Calculated properties

Compound, System, Method, Shortest N–Ti bond [Å], Maximum N–Ti bond length [Å], N–Ga(ads) bond length [Å]
bare TiN(100) surface, "surface N atom (bonded to 5 Ti, and to Ga of the adsorbate; 0.1 Å above the adsorbate-free surface's top heavy atom) beside intact adsorbed GaEt3, coverage 0.86 × 10¹⁴ cm⁻²", r2SCAN+rVV10, 2.16, 2.20, 2.11